Simulation summary

B at the (10-12)[1-210] symmetric tilt grain boundary in hcp Ru, interstitial, 2.92 solute atoms per nm²
functional: r2SCAN
nearest-neighbor B-Ru distance (shortest): 2.02 Å
Bader charge on the boron solute: -0.09 e
GB expansion along the plane normal, referenced to the clean GB: 0.18 Å